Computed values

ωB97M-V/SMD//B3LYP-D4 gives the intermediate in the aqueous cleavage of the Si-H bond of Si(GeH3)3-H (a cluster model of SiGe) by HF2⁻ with NH4⁺ (3 further explicit waters, etchant at 1 mol/L, its parts already together, associative path; at this point: adduct) a Wiberg bond order between the central Si and the leaving H of 0.90, a charge of the central Si in Knizia's intrinsic atomic orbital scheme of 0.48 e, an IAO charge on the leaving H of -0.15 e and a new-bond Si–F Wiberg index of 0.29.
ωB97M-V/SMD//B3LYP-D4 predicts that the first transition state in the aqueous cleavage of the Si-H bond of Si(SiH3)3-H (a cluster model of silicon) by HF (4 further explicit waters, etchant at 1 mol/L, associative path; at this point: Si-F forms and 2 H transfers) (remark: the vibrations don't confirm a saddle) has a Wiberg bond order between the central Si and the leaving H of 0.91, a charge of the central Si in Knizia's intrinsic atomic orbital scheme of 0.30 e, an IAO charge on the leaving H of -0.14 e and a Si-F Wiberg bond order (forming bond) of 0.22.
ωB97M-V/SMD//B3LYP-D4 predicts that the intermediate in the aqueous cleavage of the Si-H bond of Si(SiH3)3-H (a cluster model of silicon) by OH⁻ (no further explicit waters, etchant at 1 mol/L, associative path; at this point: adduct) has a Wiberg bond order between the central Si and the leaving H of 0.89, a charge of the central Si in Knizia's intrinsic atomic orbital scheme of 0.55 e, an IAO charge on the leaving H of -0.16 e and a new-bond Si–O Wiberg index of 0.54.
ωB97M-V/SMD//B3LYP-D4 gives the second transition state in the aqueous cleavage of the Si-H bond of Si(OH)3-H by F⁻ with NH4⁺ (3 further explicit waters, etchant at 1 mol/L, its parts already together, associative path; at this point: Si-H breaks and H transfer) a Wiberg bond order between the central Si and the leaving H of 0.26, a charge of the central Si in Knizia's intrinsic atomic orbital scheme of 1.88 e and an IAO charge on the leaving H of -0.28 e.